1. Be2Ga2O5 (#46): r²SCAN (remark: without LO-TO splitting) highest zone-center phonon 874 cm⁻¹